First-principles data

Compound & Case & Method & Remark & ΔRA relative to the clean boundary [fΩ m²] & Resistance–area product (RA) [fΩ m²] & Mean electron reflection probability [%] & Area-normalized Landauer conductance [×10¹⁵ S/m²] \\
\hline
Si-doped Σ9 (114)[1-10] symmetric tilt grain boundary in bcc W & sitting substitutionally on W positions, solute excess counted as 4.69 solute atoms per nm² & PBEsol + spin-orbit coupling + Landauer transport & the same calculation in r2SCAN missed its lab check on pure metals' clean boundaries; may not be converged & 0.81 & 2.40 & 66.0 & 0.2745 \\
Sc at the Σ = 17 (410)[001] symmetric tilt boundary in face-centered cubic Cu & sitting substitutionally on Cu positions, solute excess counted as 3.79 solute atoms per nm² & LAK + Landauer transport & the same calculation in r2SCAN missed its lab check on pure metals' clean boundaries; may not be converged & 0.118 & 0.251 & 22.1 & 0.8825 \\